Computed values

| Formula | Case | Functional | Remark | Result |
|---|---|---|---|---|
| thermal ALD of NiSi2 on Si-terminated NiSi2(111) from Ni(tmeda)Cl2, then SiCl4, then H2 | doses: 10 Pa for 2 s then 100 Pa for 10 s then 100 Pa for 10 s, with 5 s purges, tmeda: tetramethylethylenediamine | a mean-field microkinetic model on r2SCAN+rVV10//rev-vdW-DF2 (worse than guessing on published processes) | this model missed its lab check; growth from the precursor alone may be false; the model has no sink for the precursor's carbon, so any that stays limits growth; some by-products' volatility is assumed; the precursor may be bound too weakly, as this method favours another spin; saturation is unsure, as dense layers rebuild the surface; self-limited growth, off the film's composition | net Ni GPC at 400 °C 3.8 atoms/nm²; net Si GPC at 400 °C 0.021 atoms/nm² |
| rock salt GaN with Sc on 37.5% of the cation sites | stress-free, one quasi-random Ga30Sc18N48 cell | r2SCAN | - | a 4.337 Å |